Simulation summary

BEEF-vdW gives YRhPdIn [#216] a volume of 19.4 Å^3/atom.